r2SCAN predicts that orthorhombic Co3 Ga2 Y1 (#65) has a resistivity times mean free path along worst axis of 44.8 ×10⁻¹⁶ Ω m².
r2SCAN gives rhombohedral Mg17 Y2 (#166) a resistivity times mean free path along worst axis of 26.8 ×10⁻¹⁶ Ω m².
r2SCAN predicts that tetragonal Cu2 Pt9 Zn1 (#123) has a resistivity times mean free path along worst axis of 9.70 ×10⁻¹⁶ Ω m².
r2SCAN gives monoclinic Au2 Ca1 La1 (#11) a resistivity times mean free path along worst axis of 23.5 ×10⁻¹⁶ Ω m².
r2SCAN predicts that hexagonal Cu1 In1 Y1 (#194) has a resistivity times mean free path along worst axis of 19.2 ×10⁻¹⁶ Ω m².
r2SCAN predicts that orthorhombic Co6 Ni1 Rh1 (#38) has a resistivity times mean free path along worst axis of 8.38 ×10⁻¹⁶ Ω m² and a spin polarisation of current of 54 %.
r2SCAN gives orthorhombic C1 O2 Ti3 (#70) a resistivity times mean free path along worst axis of 25.4 ×10⁻¹⁶ Ω m².
r2SCAN predicts that YSc2Ru3 (P4/mmm) has a resistivity times mean free path along worst axis of 8.67 ×10⁻¹⁶ Ω m².
r2SCAN predicts that tetragonal Rh2 Y1 Zn4 (#136) has a resistivity times mean free path along worst axis of 18.0 ×10⁻¹⁶ Ω m².
r2SCAN predicts that tetragonal Mn1 Pd9 V2 (#123) has a resistivity times mean free path along worst axis of 31.8 ×10⁻¹⁶ Ω m².
r2SCAN predicts that tetragonal Ir8 Mg1 (#139) has a resistivity times mean free path along worst axis of 15.6 ×10⁻¹⁶ Ω m².
r2SCAN gives tetragonal La1 Ni1 P2 Pd1 (#129) a resistivity times mean free path along worst axis of 43.2 ×10⁻¹⁶ Ω m².
r2SCAN gives Mg2CoSi2 (C2/m) a resistivity times mean free path along worst axis of 26.6 ×10⁻¹⁶ Ω m².
r2SCAN gives monoclinic Ir1 P1 Ti1 (#11) a resistivity times mean free path along worst axis of 72.4 ×10⁻¹⁶ Ω m².
r2SCAN gives trigonal P2 Ta1 Ti1 (#164) a resistivity times mean free path along worst axis of 12.7 ×10⁻¹⁶ Ω m².
r2SCAN predicts that rhombohedral Mg1 Ni14 Y3 (#160) has a resistivity times mean free path along worst axis of 21.3 ×10⁻¹⁶ Ω m² and a spin polarisation of current of 19 %.